Computed values

[PBEsol] fcc Cu Σ5 (310)[001] symmetric tilt GB with C on an interstitial site, boundary area 0.20 nm² per carbon atom, laterally clamped tension normal to the boundary at 0 K, bicrystal with 40 sites, least width 3.6 Å, boundary spacing 12 Å, clean bicrystal length as gauge length, tension counted positive: normal traction at 0% strain = -2.6 GPa, normal traction at 3% strain = 3.0 GPa, normal traction at 6% strain = 7.9 GPa, normal traction at 9% strain = 11.5 GPa, normal traction at 12% strain = 14.2 GPa, normal traction at 15% strain = 16.5 GPa
[RPBE] Cd substituting for Ti at the (11-21)[1-100] symmetric tilt grain boundary in hcp Ti, boundary area 0.25 nm² per cadmium atom, laterally clamped tension normal to the boundary at 0 K, bicrystal with 36 sites, least width 5.1 Å, boundary spacing 13 Å, clean bicrystal length as gauge length, tension counted positive (remark: a lower structure of the boundary may exist; the cell's two boundaries interact; the boundary hardly binds this guest, so it's unlikely to reach this coverage; not fully relaxed): normal traction at 15% strain = 7.5 GPa